rhombohedral Sb6TeO12 (R-3) by GGA-PBEsol (remark: without LO-TO splitting) → top optical phonon 731 cm⁻¹
monoclinic C18H12N2O2 (C2), under 4 GPa by PET-OMat-S+D3(BJ) (machine-learned potential) (remark: without LO-TO splitting) → top optical phonon 3209 cm⁻¹
monoclinic RuAgCu2 (P2/m) by PET-OMat-S (machine-learned potential) → volume 13.9 Å³ per atom
monoclinic NiN4H6O4 (C2/m), under 4 GPa by HSE → calculated band gap 3.03 eV
tetragonal ZnAl2GeO6 (P4/mmm) by WC → density of states within about 0.2 eV of the Fermi level 0.179 states/eV per atom
orthorhombic FeMnPtAu5 (Pmm2) by GGA-PBEsol → density of states within about 0.2 eV of the Fermi level 0.661 states/eV per atom, spin polarisation near the Fermi level -54.07 %, shear modulus (Hill average) 37.22 GPa, Young's modulus (Hill average) 104.1 GPa, largest spin moment on one atom 3.841 μB, Poisson's ratio (Hill average) 0.399
Nb5W4Co (P4/mmm), -3% biaxial strain in the (100) plane by GAM (remark: not the ground state; doubtful) → calculated band gap 0.00 eV
cubic Ca3ZnO (Pm-3m), (110) in-plane biaxial strain of +2% by r²SCAN → volume 22.8 Å³ per atom
rhombohedral Cr6AgSe8 (R-3) by r²SCAN → lattice constant a 9.343 Å, lattice constant c 10.91 Å, density 6.351 g/cm³, mean distance to the nearest neighbour 2.404 Å
orthorhombic Mn5CuGe2 (Amm2), -3% axial strain along [010] at fixed cross-section by r²SCAN → net moment 1.90 μB per atom
tetragonal Ba2Ni3PdP8 (P-4m2) by SevenNet-l3i5 (machine-learned potential) (remark: without LO-TO splitting) → top optical phonon 450 cm⁻¹
trigonal Ba3HfMn2O9 (P-3m1), [0001]–[11-20] shear strain: +1.5% by HSE → calculated smallest direct gap 2.725 eV, largest spin moment on one atom 2.937 μB
SrMoS3 (Pm-3m), at 4.5 GPa by HSE → density of states within about 0.2 eV of the Fermi level 0.406 states/eV per atom
orthorhombic NbCu3Al (Cmcm), +1.5% axial strain along [001] at fixed cross-section by HSE → calculated band gap 0.00 eV
orthorhombic hafnium diantimonide (HfSb2) (Pnma) by GGA-PBEsol → density of states within about 0.4 eV of the Fermi level 0.248 states/eV per atom
trigonal SrPbCu2As2 (P-3m1) by PET-MAD-S 1.6 (machine-learned potential) (remark: without LO-TO splitting) → top optical phonon 194 cm⁻¹
trigonal diiron silicide (Fe2Si) (P-3m1), +1.6% [0001] uniaxial strain by r²SCAN (remark: doubtful) → density of states within about 0.2 eV of the Fermi level 0.360 states/eV per atom, spin polarisation near the Fermi level 60.85 %, largest spin moment on one atom 2.770 μB
cubic Tl2SnBr6 (Fm-3m) by GGA-PBEsol → lowest optical phonon at the zone centre (negative if imaginary) -33.94 cm⁻¹
monoclinic Pb3Ge5Se2Te6 (Cm), +1% [100] uniaxial strain by r²SCAN → mean electron mass 0.40 electron masses
GdTe2 (P4/nmm), +2% uniaxial strain along [001] by WC → spin polarisation near the Fermi level -79.61 %, largest spin moment on one atom 6.878 μB
hexagonal TiNiGe (P-6m2), in the TiIrGe lattice by HSE → density of states within about 0.2 eV of the Fermi level 0.262 states/eV per atom, spin polarisation near the Fermi level -2.02 %
triclinic C11H15CuCl2N2O2 (P1), under 2 GPa by r²SCAN+D3(BJ) → lattice constant a 5.622 Å, lattice constant b 5.987 Å, lattice constant c 9.351 Å, density 1.971 g/cm³, mean distance to the nearest neighbour 1.200 Å, longest distance from H to its first shell of neighbours 1.096 Å
GeS3 (P21/m), at 1.5 GPa by r²SCAN+rVV10 → volume 20.3 Å³ per atom
triclinic Zn3STe2 (P1) by GGA-PBEsol (remark: doubtful) → hole mass (harmonic mean over directions) 0.427 m_e
tetragonal IrMn8 (I4/mmm), in the IrNi8 lattice by r²SCAN → bulk modulus 299 GPa
NaAc2RuSe6 (Fm-3m) by HSE12s (remark: not the ground state) → largest spin moment on one atom 1.944 μB
tetragonal potassium uranate (K2UO4) (I4/mmm) by GGA-PBEsol (remark: doubtful) → hole mass (harmonic mean over directions) 4.131 m_e
trigonal Na3CrCl6 (P-31c) by GGA-PBEsol → calculated band gap 1.88 eV
In2Cu2Sn3 (I4/mmm), on the lattice of In2Au2Sn3 by r²SCAN → density of states within about 0.2 eV of the Fermi level 0.406 states/eV per atom
CsNa2Sb (R3m) by GGA-PBEsol → calculated smallest direct gap 0.270 eV
rhombohedral Be2Mg3Se2Te3 (R3m), (0001) in-plane biaxial strain of +2% by GGA-PBEsol → volume 26.7 Å³ per atom
trigonal Ba3CaGe2O8 (P-3m1) by GGA-PBEsol → energy of formation -2.55 eV per atom